DFT results

Compound  Symmetry  Theory  Result
Na2TiGeO5  P4/nmm, no. 129  r²SCAN  electron effective mass m_n* (density of states) 7.3 m₀; effective density of states at the conduction band edge at 300 K 5e+20 per cm³; gap to the next-higher conduction band 0.00 eV; hole effective mass 2.8 m₀; density of states effective mass of holes 4.8 m₀; valence band effective density of states N_v at 300 K 2.6e+20 per cm³
TaVMo  P4/nmm  r²SCAN  V/N 15.6 A^3/atom